{"compound": "gas-phase ligand exchange between ZrF4 and Si2H6 to form ZrHF3 and SiH3SiH2F", "method": "ωB97X-D3(BJ)", "new Zr–H bond length in the first product [Å]": 1.85, "Mayer bond order (MBO) of the newly formed Zr–H bond in the first product": 0.97, "Zr Hirshfeld charge (first product) [e]": 0.95, "Si–F internuclear separation for the new bond in the second-listed product [Å]": 1.61, "Mayer bond order (MBO) of the newly formed Si–F bond in the second product": 1.06, "partial atomic charge (Hirshfeld) of the reaction-center Si in product 2 [e]": 0.33}
{"compound": "gaseous ZrH(NHMe)3⁺", "system": "doublet, cation of: hydridotris(methylamido)zirconium", "method": "ωB97X-D3(BJ)", "zirconium–hydrogen distance (centre to ligand) [Å]": 1.862, "shortest distance from the central zirconium atom to a ligand nitrogen atom [Å]": 1.975, "max. central atom-ligand distance d(Zr-N) [Å]": 2.248, "θ_min(H–Zr–N) [deg]": 100, "largest ∠H–Zr–N [deg]": 117, "minimum N-Zr-N angle [deg]": 97}
{"compound": "gaseous ZrH(OMe)3", "method": "PBE0-D3(BJ)", "d_Zr-H (central atom-ligand bond) [Å]": 1.874, "d_Zr-O (central atom-ligand bond) [Å]": 1.913, "q_IAO of the central Zr [e]": 1.47, "atoms-in-molecules (AIM) charge of the central Zr atom [e]": 2.50}
{"compound": "gaseous ZrHF2⁻", "system": "singlet, anion of: difluorohydridozirconium", "method": "ωB97X-D3(BJ)", "interatomic distance d(Zr-H) [Å]": 1.918, "zirconium–fluorine distance (centre to ligand) [Å]": 1.957, "θ_F-Zr-F [deg]": 124, "F–Zr–H angle [deg]": 118}